DFT results

r2SCAN meta-GGA run on SnGeBi3SbSe8, sheet (remark: doubtful: it includes the strain energy of another functional's geometry) finished: energy of mixing from SnGeBi4Se8 and SnGeSb4Se8 as such sheets = -0.912 meV/atom
r2SCAN meta-GGA run on SnGeBiSb3Se8, nanosheet (remark: doubtful: it includes the strain energy of another functional's geometry) finished: energy of mixing from SnGeBi4Se8 and SnGeSb4Se8 as such sheets = 2.539 meV/atom